First-principles data

Si₂CN₄ (silicon carbodiimide nitride) (No. 41), tungsten in an interstitial position | r2SCAN with HSE06 band edges (remark: a lower state may be missing; spin-orbit coupling matters here, and is left out; less sure for a partly filled d or f shell; an unsure finite-size correction; the carriers may be the host's own; a charge may not be stable; the host's gap may be too narrow) | triple donor level (+3/+2) above E_v: 0.36 eV | triple donor level (+3/+2) below E_c: 5.41 eV | transition level (-1/-3) above E_v: 5.03 eV | transition level (-1/-3) below E_c: 0.74 eV
ZnO (zinc monoxide), pair made of a tin-on-zinc substitution and hydrogen in an interstitial position, spin state with total moment 0 μB for defect charge +3 and 1 μB for defect charge +2, metastable form of the defect at charge +3 | DD-r2SCAN (remark: one charge is never the lowest (negative U); the pair isn't bound at some charges) | triple donor level (+3/+2) above E_v: 2.10 eV | triple donor level (+3/+2) below E_c: 1.25 eV
baddeleyite-type hafnium(IV) oxide, pair made of a hafnium vacancy and an oxygen vacancy, O site, CN = 3 (Hf), d_avg = 2.08 Å, M = 0 μB (q = -2), 1 μB (q = -3), metastable at q = -3 | DD-r2SCAN | triple acceptor level (-2/-3) above E_v: 5.66 eV | triple acceptor level (-2/-3) below E_c: 0.92 eV
α-Al2O3 (R-3c), interstitial Ta, net spin 1 μB at charge 0 and 2 μB at charge -1, in a metastable form at charge 0 | DFT-HSE06 (remark: one charge is never the lowest (negative U); the spin is unsure) | acceptor level (0/-1) above E_v: 7.31 eV | acceptor level (0/-1) below E_c: 0.81 eV